Calculated properties

With PBEsol, we obtain for ordered Hf0.5Ti0.5IrAgGa in P-4m2 a lowest q = 0 optical phonon frequency ν_opt (minus sign if imaginary) of 60.41 1/cm.

Calculations on InB4N5 in Imm2 with r²SCAN yield a lowest q = 0 optical phonon frequency ν_opt (minus sign if imaginary) of 161.4 1/cm, an orientation-averaged phonon thermal conductivity at 300 K of 57.19 W m⁻¹ K⁻¹ and an isotropic average of the lattice thermal conductivity tensor at 300 K in the absence of isotopic disorder of 60.29 W m⁻¹ K⁻¹.

Calculations on Na3BiS4 in I-42m with PET-OMAD-S (machine-learned potential) yield a lowest q = 0 optical phonon frequency ν_opt (minus sign if imaginary) of 59.47 1/cm.

Calculations on Cs3F2Br in P-3m1 with PBEsol yield a lowest q = 0 optical phonon frequency ν_opt (minus sign if imaginary) of 37.52 1/cm, a mean clamped-ion dielectric constant of 2.614, a mean long-wavelength refractive index of 1.617 and a birefringence Δn (n_e − n_o) of 0.017.

Calculations on ordered AgNiAs0.5P0.5 in P4mm with PBEsol yield a lowest q = 0 optical phonon frequency ν_opt (minus sign if imaginary) of 56.68 1/cm.

Calculations on OsGaTl in I4mm with PBEsol yield a lowest q = 0 optical phonon frequency ν_opt (minus sign if imaginary) of 64.67 1/cm.

With PBEsol, we obtain for ordered In0.25Al0.5Ga0.25As0.5Sb0.5 in Pm ((010) biaxial strain, ε = +0.75%) a lowest q = 0 optical phonon frequency ν_opt (minus sign if imaginary) of 39.25 1/cm.

Calculations on antiperovskite Ni3ZnC (+1.6% biaxial strain in (001), no Poisson relaxation) with r²SCAN yield a lowest q = 0 optical phonon frequency ν_opt (minus sign if imaginary) of 139.7 1/cm.

Calculations on Pd4Ni in Immm (constrained to the Rh4Ni lattice) with MACE-MPA-0 (machine-learned potential) yield a lowest q = 0 optical phonon frequency ν_opt (minus sign if imaginary) of 79.29 1/cm.

Calculations on RbScO2 in P4/nmm with PBEsol yield a lowest q = 0 optical phonon frequency ν_opt (minus sign if imaginary) of 74.03 1/cm, a mean clamped-ion dielectric constant of 3.362, an orientation-averaged phonon thermal conductivity at 300 K of 5.068 W m⁻¹ K⁻¹, a lattice thermal conductivity κ_⊥ (normal to c) at 300 K of 6.069 W m⁻¹ K⁻¹, a c-axis κ_lat at 300 K of 3.065 W m⁻¹ K⁻¹ and an isotropic average of the lattice thermal conductivity tensor at 300 K in the absence of isotopic disorder of 5.089 W m⁻¹ K⁻¹.

With GAM, we obtain for Ti2Ag in I4/mmm (-1% uniaxial deformation along [100]) a lowest q = 0 optical phonon frequency ν_opt (minus sign if imaginary) of 131.8 1/cm.

Calculations on TaNbCo3Cu in R3m (+3% biaxial strain in (0001), no Poisson relaxation) with PBEsol yield a lowest q = 0 optical phonon frequency ν_opt (minus sign if imaginary) of -88.71 1/cm.

With PET-OMat-S (machine-learned potential), we obtain for Heusler MnCo2Ti in Fm-3m a lowest q = 0 optical phonon frequency ν_opt (minus sign if imaginary) of 206.1 1/cm.

With PBEsol, we obtain for L12 TiIr3 in Pm-3m (5 GPa) a lowest q = 0 optical phonon frequency ν_opt (minus sign if imaginary) of 138.4 1/cm.

With r²SCAN, we obtain for As2CuO4 in P4/ncc (remark: not the ground state) a lowest q = 0 optical phonon frequency ν_opt (minus sign if imaginary) of 35.74 1/cm.

With MACE-MPA-0 (machine-learned potential), we obtain for SnGe2SiS8 in P-4 a lowest q = 0 optical phonon frequency ν_opt (minus sign if imaginary) of 55.73 1/cm.

With SevenNet-0 (machine-learned potential), we obtain for CsRb3K2As2 in P3m1 (+1% uniaxial strain along [0001]) a lowest q = 0 optical phonon frequency ν_opt (minus sign if imaginary) of 34.18 1/cm.

With r²SCAN, we obtain for Sr3Y2Ag2O5Se2 in I4/mmm a lowest q = 0 optical phonon frequency ν_opt (minus sign if imaginary) of -111.9 1/cm, a mean clamped-ion dielectric constant of 5.061 and a mean long-wavelength refractive index of 2.250.

With PBEsol, we obtain for Mn2CoZn in P4mm ((100) biaxial strain, ε = +0.75%) (remark: doubtful) a lowest q = 0 optical phonon frequency ν_opt (minus sign if imaginary) of 163.6 1/cm.

With PET-OMat-S+D3(BJ) (machine-learned potential), we obtain for Cd5S4Te in I-4 a lowest q = 0 optical phonon frequency ν_opt (minus sign if imaginary) of 45.01 1/cm, an orientation-averaged phonon thermal conductivity at 300 K of 4.466 W m⁻¹ K⁻¹, a lattice thermal conductivity κ_⊥ (normal to c) at 300 K of 4.617 W m⁻¹ K⁻¹, a c-axis κ_lat at 300 K of 4.163 W m⁻¹ K⁻¹ and an isotropic average of the lattice thermal conductivity tensor at 300 K in the absence of isotopic disorder of 4.540 W m⁻¹ K⁻¹.

Calculations on ZnTlAlSeTe3 in P1 with vdW-DF2 yield a lowest q = 0 optical phonon frequency ν_opt (minus sign if imaginary) of 44.38 1/cm.

Calculations on AuCl in Cmme with rVV10 yield a lowest q = 0 optical phonon frequency ν_opt (minus sign if imaginary) of 55.50 1/cm.

Calculations on RuAsTe in P21/c ([100]–[010] shear strain: +5.4%) with r²SCAN yield a lowest q = 0 optical phonon frequency ν_opt (minus sign if imaginary) of 100.2 1/cm.

Calculations on GaNbO4 in I-4 with PBEsol yield a lowest q = 0 optical phonon frequency ν_opt (minus sign if imaginary) of 28.62 1/cm, a mean clamped-ion dielectric constant of 2.444, a mean long-wavelength refractive index of 1.563 and a birefringence Δn (n_e − n_o) of 0.000.

With rev-vdW-DF2, we obtain for Rb2TaSBr5 in I4mm a lowest q = 0 optical phonon frequency ν_opt (minus sign if imaginary) of 16.81 1/cm.

Calculations on Na3Tl2InO6 in C2/m with MACE-MPA-0 (machine-learned potential) yield a lowest q = 0 optical phonon frequency ν_opt (minus sign if imaginary) of 66.07 1/cm.

With PBEsol, we obtain for ZnIr2S4 in Fd-3m a lowest q = 0 optical phonon frequency ν_opt (minus sign if imaginary) of 107.9 1/cm and a birefringence Δn (n_e − n_o) of 0.000.

Calculations on Co5Ni in P4/mmm with r²SCAN yield a lowest q = 0 optical phonon frequency ν_opt (minus sign if imaginary) of 118.5 1/cm.

With HSE06+D3(BJ), we obtain for Hf2TiS5Se in Cm (ε = +4.5% along [100], all other strain components zero) a lowest q = 0 optical phonon frequency ν_opt (minus sign if imaginary) of 51.12 1/cm.

Calculations on Sn2Si3C3 in Pm (+1% biaxial strain in (100), no Poisson relaxation) with PET-MAD-S 1.6 (machine-learned potential) yield a lowest q = 0 optical phonon frequency ν_opt (minus sign if imaginary) of 65.93 1/cm.

Calculations on Ga2In4N3As3 in Pmm2 with PBEsol yield a lowest q = 0 optical phonon frequency ν_opt (minus sign if imaginary) of 39.81 1/cm.

With PET-OMAD-S (machine-learned potential), we obtain for La2YFe3Si6 in C2/m ([100]–[010] shear strain: +1.12%) a lowest q = 0 optical phonon frequency ν_opt (minus sign if imaginary) of 21.24 1/cm.